First-principles data

With rigid-ion Morse (force field), we obtain for ordered SrZr0.5Ti0.5O3 (space group Amm2) (remark: doubtful) a volume of 13.2 Å³ per atom.